{"compound": "Mg2CuAuF6", "space_group": "Fm-3m, no. 225", "method": "PBEsol", "remark": "doubtful: the cell and its end members may not have kept one structure", "ΔH_mix relative to MgAuF3 (Pm-3m) and MgCuF3 (Pm-3m) [meV/atom]": 0.469}